When an Er_Si center in sinoite (Si2ON2) is calculated with r2SCAN with HSE06 band edges + a polaron self-interaction correction (remark: the host's gap may be too narrow; the carriers probably lie mostly on the host's atoms; this method missed its lab check; 4f levels left out), the (0/−1) charge transition level above the VBM is 1.52 eV and the (0/−1) charge transition level below the CBM is 5.09 eV.
When a Zn atom (neighbours O at 1.91, 1.91 and 1.92 Å; H at 1.80 Å; nearest metal Zn at 2.84 Å; 1.8 Å from the defect) at an O vacancy holding two H (charge +1; as two H on metals; the missing O was bonded to 1 In and 3 Zn; nearest metals In at 1.9 Å, Zn at 2.1 Å, Zn at 2.2 Å, Zn at 2.4 Å and In at 3.3 Å) in amorphous ternary oxide containing indium and zinc in a mole ratio of 1 to 3 is calculated with HSE06 on r2SCAN geometries (remark: a learned potential made the glass; the structure isn't a minimum in HSE06; the isotropic part lacks core polarization; this form is never the stable one in HSE06), the ⁶⁷Zn isotropic hf coupling is -37.9 MHz, the smallest-magnitude ⁶⁷Zn A-tensor principal component is -24.0 MHz, the intermediate-magnitude principal component of the zinc-67 hyperfine interaction is -41.0 MHz and the largest-magnitude principal component of the zinc-67 hyperfine interaction is -48.7 MHz.